## Ta₄MoC₅ (R3̄m)
PET-OMat-S (machine-learned potential) results
lowest optical phonon at the zone centre (negative if imaginary): 70.12 cm⁻¹

## SrBaHf2O6 (P4/mmm)
DFT-PBE results
lowest optical phonon at the zone centre (negative if imaginary): 40.79 cm⁻¹